Computed values

formula  system  method  remark  result
an O vacancy in amorphous In-Al-Zn oxide (In:Al:Zn = 3:1:2)  mean over 3 sites with 2 In + 1 Zn around the O site  HSE06  a learned potential made the glass; probably too shallow; leaves out levels buried in the valence band; some of its traps are shallow in r2SCAN, and may ionise in a larger cell  filled Kohn-Sham defect level relative to the conduction band minimum (charge 0) -1.14 eV
V_O defect in amorphous In-Si-Zn oxide, In/Si/Zn = 3/1/2  mean over sites  DD-PBE0  a learned potential made the glass; leaves out levels buried in the valence band, so may be too shallow; some of its traps are shallow in r2SCAN, and may ionise in a larger cell  filled Kohn-Sham defect level relative to the conduction band minimum (charge 0) -2.12 eV
V_O defect in amorphous Ga-Sn-Zn oxide, Ga/Sn/Zn = 1/2/4  mean over sites  r²SCAN  a learned potential made the glass; probably too shallow; leaves out levels buried in the valence band, so may be too shallow; some of its traps are shallow in r2SCAN, and may ionise in a larger cell  filled Kohn-Sham defect level relative to the conduction band minimum (charge 0) -0.70 eV
amorphous indium magnesium oxide (In:Mg = 5:1 in atomic ratio) with interstitial hydrogen  mean over sites  HISS  a learned potential made the glass; not checked against measurements; leaves out levels buried in the valence band, so may be too shallow; some of its traps are shallow in r2SCAN, and may ionise in a larger cell  filled Kohn-Sham defect level relative to the conduction band minimum (charge -1, as a hydroxyl beside two trapped electrons) -1.15 eV